Computed values

Q: What does HISS give for the (100) facet of strontium platinum zinc germanide (SrPt₂ZnGe) (I4̄m2, no. 119) (8.7 Å thick film)?
A: The calculated bandgap energy is 0.0 eV.

Task: estimate the DFT-LDA result for the (001) facet of Na1 O2 S1 (P2/c, no. 13) (14.4 Å thick film).
Answer: calculated bandgap energy 0.0 eV

Q: What does r2SCAN+D3(BJ) give for As4 S5 Te1 (Cm, no. 8)?
A: The calculated bandgap energy is 0.9 eV.

Q: What does rev-vdW-DF2 give for the (100) surface of Ti2Zn5Si (Pbam) (8.2 Å film)?
A: The calculated bandgap energy is 0.0 eV.

Q: What does HSE12s give for the (100) facet of tetragonal molybdenum monoboride (7.8 Å thick film)?
A: The calculated bandgap energy is 0.0 eV.
In experiments on bulk MoB (α, I41/amd), the band gap is 0 eV (metallic, no gap).

Q: What does HSE06 hybrid DFT give for the (101̄0) facet of La₃RhAg₂In₃ intermetallic (P6̄2m, no. 189) (6.5 Å thick film)?
A: The calculated bandgap energy is 0.0 eV.

Q: What does mBEEF give for NbMoAs4 (P2/m)?
A: The calculated bandgap energy is 0.0 eV.

Q: What does HSE06 hybrid DFT give for the (010) facet of strontium iron oxide (Sr₂FeO₃) (Immm, no. 71) (7.6 Å thick film) (remark: doubtful: the run may have ended in a false, metastable or unconverged electronic or spin state)?
A: The calculated bandgap energy is 0.0 eV.